Crystal & Symmetry & Functional & Result \\
\hline
Na$_{2}$CuHgBr$_{6}$ & #1 & HSE & maximum absolute local magnetic moment on Cu (atomic-sphere integration) 0.56 Bohr magnetons \\
ScHf$_{3}$Pt$_{4}$ & #6 & r²SCAN & distance between the nearest hafnium and platinum atoms 2.70 Å; distance between the nearest scandium and platinum atoms 2.73 Å \\
PrCo9Si4 & I4/mcm, no. 140 & r²SCAN & V$_{zz}$ at the Si nucleus -1.87 ×10²¹ V/m²; Si-site field-gradient asymmetry parameter 0.47 \\
Y$_{6}$C$_{2}$PSe$_{3}$ & #12 & r²SCAN & real part of the dielectric function at 633 nm 8.7; imaginary part of the relative permittivity at 633 nm 5.6 \\